Computed values

compound, case, theory, remark, Hf-177 isotropic HFCC [MHz], axial part (A∥ − A_iso)/2 of the ¹⁷⁷Hf hyperfine tensor [MHz]
m-HfO2, "aluminum substitutional on hafnium neighboring a nitrogen substitutional on oxygen (Al_Hf–N_O), charge +3, spin 1/2, on the O site with 3 Hf at a mean 2.08 Å, about C1 symmetry, nucleus: Hf with 7 O at 2.05 to 2.29 Å, 3.21 Å from the atom with the most spin", r²SCAN on HSE06 geometries, the isotropic part lacks core polarization, 29.4, 3.04